Simulation summary

r²SCAN gives cubic Sc$_{4}$As$_{3}$(211) surface (I$\bar{4}$3d, No. 220) a specific surface energy of 1.2 J/m2.
derived from HSE06, and from the study of a defect (r2SCAN, against HSE06's band edges, with one trapped carrier's self-interaction removed) gives Ge-site B in chalcopyrite magnesium germanium arsenide a defect formation energy of ionised boron at the valence band edge of 2.00 eV.
HSE06 predicts that trigonal MoSe$_{11}$F$_{72}$ (P$\bar{3}$, No. 147) has a calculated E$_{gap}$ of 6.0 eV.
r²SCAN predicts that tetragonal Ga$_{2}$ZnGeN$_{4}$ (I$\bar{4}$2m, No. 121) has a G-modulus of 108 GPa and an E-modulus of 273 GPa.
the study of a defect (r2SCAN, against HSE06's band edges) gives Cr on Ag's site in Ag3Cu3P2S8 (P1) a formation energy of the defect with the Fermi level at mid-gap, under growth conditions that favour it of 1.78 eV.
r²SCAN predicts that orthorhombic Al$_{2}$PtGd (Cmcm, No. 63) has a D$_{calc}$ of 8.69 g/cm³, a decomposition energy (negative if stable) of -15 meV atom⁻¹, a crystal binding energy relative to isolated atoms of 5.25 eV/atom and a N(E$_{F}$) of 0.40 per eV per atom.
r²SCAN gives interstitial Se in orthorhombic GaZr$_{3}$O (Cmcm, No. 63) a volume change on inserting one Se atom of 31.0 Å³ and a change in total magnetic moment of the cell on adding one Se atom of 0.00 μB.
r²SCAN predicts that the (100) surface of Mg6AgIn3 (P21/m) has a specific surface energy of 0.7 J/m2.
G0W0 from r2SCAN predicts that monoclinic C$_{4}$O$_{2}$S$_{4}$ (P2$_{1}$/c, No. 14) (start: r²SCAN) has a minimum direct G0W0 band gap (r2SCAN starting point) of 4.57 eV and a direct QP gap minus fundamental QP gap (G_0W_0 from r2SCAN) of 0.02 eV.
BEEF-vdW, on RPBE's structures predicts that the (101) surface of SrMoO3 (Imma) has an O adsorption energy (BEEF-vdW) of -1.65 eV.
r²SCAN predicts that cubic GaCu$_{3}$Dy$_{4}$ (Im$\bar{3}$m, No. 229) has a mean atomic volume of 21 Å^3/atom.
r²SCAN predicts that tetragonal niobium phosphide (I4$_{1}$md, No. 109) has a mean atomic volume of 16 Å^3/atom.
r2SCAN+rVV10 gives orthorhombic AlNi$_{2}$Gd$_{2}$ (Immm, No. 71) a G-modulus of 36 GPa and an E-modulus of 96 GPa.
r²SCAN predicts that KNa2BN2 (I4/mmm) has a Wulff shape elongation of 1.62, a flatness of the equilibrium crystal shape of 1, an area fraction of the dominant facet family in the Wulff shape of 83 %, an area-averaged γ of the equilibrium crystal shape (ECS) of 0.58 J/m2, a 5 nm particle formation energy of -0.594 eV/atom and a sphericity of the Wulff shape of 0.862.
r2SCAN+rVV10 predicts that monoclinic Ga$_{3}$RuSm$_{3}$ (C2/m, No. 12) has a bulk modulus of 78 GPa.
r2SCAN+rVV10 gives trigonal lithium zirconium nitride (P$\bar{3}$m1, No. 164) a G-modulus of 124 GPa and an E-modulus of 290 GPa.
r²SCAN gives rhombohedral perovskite AlBiO$_{3}$ a G-modulus of 72 GPa and an E-modulus of 183 GPa.
B3LYP gives cubic PdMg$_{31}$Ge$_{16}$ (I$\bar{4}$3m, No. 217) a mean atomic volume of 22 Å^3/atom.
HSE06+D3 gives wurtzite MgS (P63mc) (no spin) a calculated direct band gap of 4.72 eV and a D$_{calc}$ of 2.14 g/cm³. In the lab, MgS (Fm-3m) shows a density of 2.68 g/cm³ (pycnometry).
r2SCAN+rVV10 (on a learned potential's structures, which DFT didn't relax again where its forces were small, with any size correction from that potential's own relaxations) gives tetragonal Cd$_{4}$ZrMg$_{3}$ (P4/mmm, No. 123) (ion: H, by: interstitial, directions: 1) an interstitial H migration barrier along the lowest-energy path of 0.19 eV.
r²SCAN gives cubic In$_{2}$AgNa$_{3}$ (Fd$\bar{3}$m, No. 227) a D$_{calc}$ of 4.24 g/cm³, a decomposition energy (negative if stable) of -6 meV atom⁻¹, a crystal binding energy relative to isolated atoms of 2.01 eV/atom and a N(E$_{F}$) of 0.36 per eV per atom.
r²SCAN predicts that interstitial He in MgGa2GeN4 (I-42m) (remark: in a cell of 16 atoms) has a binding energy E$_{b}$ of one inserted He atom of -2.00 eV and a volume change on inserting one He atom of 3.7 Å³.
the study of adsorption in BEEF-vdW (on RPBE's structures) gives monoclinic InAu$_{8}$Ag$_{2}$(100) surface (C2/m, No. 12) a BEEF-vdW ensemble standard deviation of the COOH adsorption energy of 0.24 eV.
r²SCAN predicts that perovskite NbCaO$_{3}$ has a G-modulus of 83 GPa and an E-modulus of 215 GPa.
r²SCAN predicts that a native O interstitial in monoclinic wolframite scandium niobate has a binding energy E$_{b}$ of one inserted O atom of -1.62 eV, a volume change on inserting one O atom of 3.6 Å³ and a change in total magnetic moment of the cell on adding one O atom of 0.00 μB.
r2SCAN+rVV10 predicts that rhombohedral MoMg$_{3}$O$_{6}$ (R$\bar{3}$, No. 148) has a G-modulus of 73 GPa and an E-modulus of 188 GPa.
r2SCAN+rVV10 gives tetragonal Cd$_{8}$Cu$_{4}$Na (I4/mmm, No. 139) a Wulff shape elongation of 1, a flatness of the equilibrium crystal shape of 1.03, an area fraction of the dominant facet family in the Wulff shape of 25 %, an area-averaged γ of the equilibrium crystal shape (ECS) of 1.054 J/m2, a 5 nm particle formation energy of 0.115 eV/atom and a sphericity of the Wulff shape of 0.97.
HSE06 predicts that trigonal ScSiS$_{3}$ (P$\bar{3}$1m, No. 162) has a calculated direct band gap of 2.02 eV.
r²SCAN predicts that hexagonal PtV$_{64}$Si$_{31}$C$_{32}$ (P$\bar{6}$m2, No. 187) has a D$_{calc}$ of 5.45 g/cm³, a decomposition energy (negative if stable) of 47 meV atom⁻¹, a crystal binding energy relative to isolated atoms of 6.00 eV/atom and a N(E$_{F}$) of 0.51 per eV per atom.
optB88-vdW predicts that 4Hb-tantalum diselenide (P6$_{3}$/mmc, No. 194) has an exfoliation energy per unit area of 28.48 meV Å⁻².
r²SCAN gives zircon thorium germanate a formation energy from the elements of -3.0 eV/atom.
r²SCAN gives trigonal AlZr$_{10}$Sb$_{6}$ (P$\bar{3}$1m, No. 162) a D$_{calc}$ of 7.44 g/cm³, a crystal binding energy relative to isolated atoms of 5.24 eV/atom and a N(E$_{F}$) of 0.497 per eV per atom.